Formula & Space group & System & Theory & Remark & Result \\
\hline
CoNiGe4 & #166 & neutral Vac_Co, relative to the pure elements, supercell of 24 atoms & optB88-vdW & doubtful: it includes the strain energy of another functional's geometry & defect formation energy 0.99 eV \\
Sn3Ge(11-20) surface & #156 & H-terminated 6.8 Å slab & DFT-PBE & - & distance between the film's outermost nuclei other than H 4.599 Å; shortest distance between two atoms other than H 2.672 Å \\
beta-MoB2 & #166 & neutral H_i, 24-atom supercell, Mo-rich conditions & DFT-r2SCAN & - & defect formation energy 1.06 eV \\
Cs2Tl2Cl3F3 & #160 & neutral Vac_Tl (site 2 of 2), 30-atom supercell & HSEsol & - & calculated widest gap near the Fermi level 1.524 eV; calculated gap between filled and empty levels 0.127 eV; largest spin moment on one atom 0.234 μB \\